DFT results

IrNi₂Sn [No. 123] by r2SCAN meta-GGA -> calculated band gap 0.00 eV
NiIn₂AlO₆ [No. 146] by r2SCAN meta-GGA -> calculated band gap 0.00 eV
Ir₄MgZnHf₂ [No. 139], lattice parameters set to Ir₄MgZnAl₂ values by HSE06 hybrid DFT -> calculated band gap 0.00 eV
MnZnF4 [P-1] by r2SCAN50 (remark: not the ground state) -> calculated band gap 8.29 eV
AlSiO3 [P-31m], +2% uniaxial strain along [1-100], other dimensions held by TASK -> calculated band gap 6.84 eV
ordered Hf₀.₅Zr₀.₅Si [No. 123], under uniaxial strain of +3% in the [100] direction, other dimensions fixed by DFT (PBEsol) -> calculated band gap 0.00 eV
AsCl₅ [No. 12], under 2 GPa by HSE06+D3 -> calculated band gap 2.39 eV
Pb₂ZrO₄ [No. 139], lattice parameters set to Ba₂ZrO₄ values by HSE06 hybrid DFT -> calculated band gap 2.75 eV
TaNb7 [Immm], on the lattice of TaMo7 by HSE06 hybrid DFT -> calculated band gap 0.00 eV
D022 VAl3 [I4/mmm], +3.6% shear strain between [100] and [001] by r2SCAN+rVV10 -> calculated band gap 0.00 eV
B2 RhAl, +2% equibiaxial strain in (110), other strain components zero by DFT (PBEsol) -> calculated band gap 0.00 eV
Co₃Si [No. 221], non-spin-polarized by HSE06 hybrid DFT -> calculated band gap 0.00 eV; vs expt.: Co3Si (phase not stated): band gap 0 eV (metallic, no gap)
ordered Hf₀.₅Ti₀.₅O₂ [No. 113], +0.5% (001) biaxial strain by r2SCAN meta-GGA -> calculated band gap 2.67 eV; vs expt.: Hf0.5Ti0.5O2 (orthorhombic, Pbcn): optical gap 3.42 eV (film, annealed, indirect allowed transition, XPS Hf:Ti 0.38:0.62, optical absorption)
Zr₆IrBiSb [No. 189] by DFT (PBEsol) -> calculated band gap 0.00 eV
SrCa₄MgS₆ [No. 12] by MS-PBEl -> calculated band gap 3.03 eV
Ca₃SnF₂ [No. 63], under 1.5 GPa by HSE06 hybrid DFT -> calculated band gap 1.52 eV